1. orthorhombic SrLa3Te4 (space group Cmmm): AM05 (remark: doubtful: it includes the strain energy of another functional's geometry) formation enthalpy -1.6 eV/atom
2. rhombohedral GaAl6N4As3 (space group R3m): vdW-DF-C09 (remark: doubtful: it includes the strain energy of another functional's geometry) formation enthalpy -0.7 eV/atom